formula, symmetry, method, remark, top zone-centre optical mode [cm-1]
Ga5AlAs5P, "P3m1, No. 156", MACE-MPA-0 (machine-learned potential), without LO-TO splitting, 340